Calculated properties

Task: estimate the rev-vdW-DF2 result for the surface reaction Ru(C2H5)F4_ads → Ru(C2H4)F4_ads + H_ads on RuAl(110), Al/Ru termination (remark: this method puts whole depositions too far uphill).
Answer: reaction energy (each species adsorbed separately) -0.32 eV

Q: What does optB88-vdW//rev-vdW-DF2 give for the reaction HfHF* → HfF* + H* on Hf/N-terminated HfN(100) (remark: this method puts whole depositions too far uphill)?
A: The reaction energy (each species adsorbed separately) is 0.93 eV.

Task: estimate the r²SCAN+rVV10//rev-vdW-DF2 result for the reaction Ni(CH3CH(CH2)NC(CH3)NCH(CH3)CH3)* → Ni* + CH3CH(CH2)NC(CH3)NCH(CH3)CH3* on Ni/Si-terminated NiSi(010) (axes b < a < c) (remark: this method puts whole depositions too far uphill).
Answer: reaction energy (each species adsorbed separately) 0.02 eV

Task: estimate the optB88-vdW//rev-vdW-DF2 result for *CH2C(O)O + *O → *CHC(O)O + *OH on Rh(100) (remark: not checked against measurements).
Answer: reaction energy (each species adsorbed separately) 0.16 eV

Task: estimate the optB88-vdW//rev-vdW-DF2 result for the reaction SiH3Cl* → SiH3* + Cl* on Si-terminated PtSi(011) (axes b < a < c) precovered with 3.8 CH2CHCH2 per nm² (periodic surface cell of 1.58 square nanometres) (remark: not checked against measurements).
Answer: reaction energy (each species adsorbed separately) -0.95 eV

Task: estimate the optB88-vdW//rev-vdW-DF2 result for SiCl2I* dissociation to SiCl2* and I* on Mo/Si-terminated t-MoSi2(110) (remark: not checked against measurements).
Answer: reaction energy (each species adsorbed separately) -0.03 eV

Task: estimate the RPBE//r²SCAN+rVV10 result for the etch step (*O)SiF3 + *Si-F → *O-*Si + SiF4(g), where the two that stay were already bonded before the step (SiF4 leaving, with a neighbour's F; once the site has reacted with 1 HF) on a-SiO2 with 4.1 F atoms/nm² (initial d(Si-F) = 1.56, 1.57, 1.57 Å and d(Si-O) = 1.61 Å at the reacting Si, 1.61 Å bond broken, cell area 1.45 nm²) (remark: r2SCAN+rVV10 missed its lab check on desorption; one patch of a glass that a learned potential made; one site of one small amorphous model; the surface is metastable, as it has a lower form).
Answer: reaction energy (to the separated products) 2.40 eV

Task: estimate the RPBE//r²SCAN+rVV10 result for the etch step *OH + *OH → *O + H2O(g) (H2O forming from OH and a neighbouring OH; once the site has reacted with 2 HF) on bare (111)-oriented bixbyite In2O3 surface (lateral cell size: 1.78 nm²) (remark: not checked against measurements; other bonds change too; the initial surface may have a lower form).
Answer: reaction energy (to the separated products, at the best site found) 1.19 eV

Q: What does r²SCAN+rVV10 give for the reaction I* + H* → HI(g) (recombinative desorption) at two neighbouring top atoms (Ge-I and Sn-H) on hydrogen-passivated germanium (111) surface outside the reaction site (1.25 nm² simulation cell) (remark: not checked against measurements)?
A: The reaction energy (to the separated products) is 2.30 eV.

Task: estimate the RPBE//r²SCAN+rVV10 result for the reaction W(CO)5* → W(CO)4* + CO* (further dissociation; following W(CO)6 → W(CO)5* + CO*; the grafted W is bonded to four Cu of the surface) on clean Cu(111) (0.88 nm² simulation cell) (remark: not checked against measurements).
Answer: reaction energy 0.57 eV

Task: estimate the r²SCAN+rVV10//rev-vdW-DF2 result for the surface reaction SiBr2Cl2(a) → SiBr2Cl(a) + Cl(a) on the Si termination of HfSi(210) (unit cell axes b < c < a) (remark: not checked against measurements).
Answer: reaction energy (each species adsorbed separately) -2.28 eV

Task: estimate the RPBE//r²SCAN+rVV10 result for the reaction SiH2Cl* → SiH2* + Cl* (further dissociation; following SiH2Cl2 → SiH2Cl* + Cl*; the grafted Si is bonded to three Ta of the surface) on bare Ta(110) (1.23 nm² cell) (remark: not checked against measurements; its electronic state is in doubt).
Answer: reaction energy -0.92 eV

Task: estimate the rev-vdW-DF2 result for the reaction Si3H8* → SiH3SiH2* + SiH3* on Si-terminated IrSi(011) (axes b < a < c) precovered with 4.4 PF3 per nm² (periodic surface cell of 1.57 square nanometres) (remark: not checked against measurements; the surface itself rearranges; a bond is so stretched that an adsorbate may be little more than its pieces; an adsorbed state may be short-lived).
Answer: reaction energy (each species adsorbed separately) -0.79 eV

Q: What does optB88-vdW//rev-vdW-DF2 give for the reaction Al(CH3CH(CH2)CH3)3* → Al(CH3CH(CH2)CH3)2* + CH3CH(CH2)CH3* on Al/Cu-terminated η2-CuAl(001) (axes b < c < a) (remark: this method puts whole depositions too far uphill; a pose with a barely broken bond is lower)?
A: The reaction energy (each species adsorbed separately) is -0.51 eV.

Q: What does rev-vdW-DF2 give for the reaction Ni(tmeda)Cl* + Al(CH3)3Cl* → Ni(tmeda)(CH3)Cl* + Al(CH3)2Cl* on Al-terminated Ni2Al3(10-11) (tmeda: tetramethylethylenediamine) (remark: this method puts whole depositions too far uphill; a bond is so stretched that an adsorbate may be little more than its pieces)?
A: The reaction energy (each species adsorbed separately) is -0.01 eV.

Q: What does HSE06-D3(BJ)//r²SCAN+rVV10 give for the etch step (*Ge)3GeF + HF(g) + NH3(g) → (*Ge)2GeF2 + *GeH + NH3(g) (HF breaking the Ge-Ge back bond, with NH3 as the proton's relay) on Ge(111) surface with each topmost Ge atom bonded to one H atom (lateral cell size: 1.25 nm²) (remark: not checked against measurements)?
A: The reaction energy (from the separated reactants to the separated products) is 0.46 eV.

Task: estimate the r²SCAN+rVV10//rev-vdW-DF2 result for CH3OH* → CH3O* + H* on acac-precovered Ru(0001) (2.5 acac/nm²) (1.59 nm² cell, acac: acetylacetonate) (remark: not checked against measurements).
Answer: reaction energy (each species adsorbed separately) -0.41 eV

Task: estimate the optB88-vdW//rev-vdW-DF2 result for the dissociation of adsorbed CCH2CHCCCHCHC into adsorbed CCHCHCCCHCHC and H on Ir(100) (remark: not checked against measurements).
Answer: reaction energy (each species adsorbed separately) -0.10 eV

Task: estimate the r²SCAN+rVV10//rev-vdW-DF2 result for N2H4* → 2 NH2* on (CH3)3CN-precovered Mo(110) (2.9 (CH3)3CN/nm²) (periodic surface cell of 1.75 square nanometres) (remark: not checked against measurements).
Answer: reaction energy (each species adsorbed separately) -2.96 eV

Q: What does RPBE//r²SCAN+rVV10 give for the etch step SF4(g) → 2 F (each on 2 Zr) + SF2 (on 1 O), with the surface's Zr-O parted (SF4 breaking its S-F bond) on m-ZrO2(001), clean surface (in-plane supercell area: 1.07 nm2) (remark: not checked against measurements; the surface is metastable, as it has a lower form)?
A: The reaction energy (from the separated reactants to the product) is -3.65 eV.

Task: estimate the rev-vdW-DF2 result for the CH3NH* → CH3N* + H* step on Al-terminated D0₂₃-ZrAl3(110) (remark: not checked against measurements).
Answer: reaction energy (each species adsorbed separately) 0.22 eV

Task: estimate the rev-vdW-DF2 on r²SCAN+rVV10 geometries result for the reaction W-O + HCl → W-Cl + H-O of one molecule with one W-O bond in amorphous phase of WO3 (for one 1.76 Å W–O bond selected for low product energy, attacked W coordinated by 5 O, leaving O by 2 W, W–O–W angle 126°) (remark: the same calculation in r2SCAN+rVV10 missed its lab check on reaction energies; a learned potential made the glass; its cells are open ones, with large voids; the search is unsure in glasses with a metal; the molecule splits at another bond first).
Answer: reaction energy (from the free gas and the empty glass, negative if favourable) -1.15 eV

Q: What does PBE0-D3(BJ) on r²SCAN+rVV10 geometries give for the reaction La-O + H2O → La-OH + H-O of one molecule with one La-O bond in amorphous phase of La2O3 (one 2.45 Å bond, chosen for its low-lying saddle point, between the attacked La (bonded to 6 O) and the leaving O (bonded to 4 La, at 91°, 102° and 152° to the bond)) (remark: the same calculation in r2SCAN+rVV10 missed its lab check on reaction energies; a learned potential made the glass; other bonds change too; the search is unsure in glasses with a metal; the attacked bond doesn't fully break)?
A: The reaction energy (from the free gas and the empty glass, negative if favourable) is -1.61 eV.

Task: estimate the ωB97M-V//r²SCAN+rVV10 result for the ligand transfer F* + CH3COCl → Cl* + CH3COF, which hands Cl to a top Ga atom (originally bonded to 3 F and 2 O) on β-Ga2O3(010) slab with a fluorinated surface holding 11.6 F per nm² (in-plane supercell area: 1.37 nm2) (remark: not checked against measurements; the ligand ends on another atom; the surface is metastable, as it has a lower form).
Answer: reaction energy (from the separated reactants to the separated products) -0.60 eV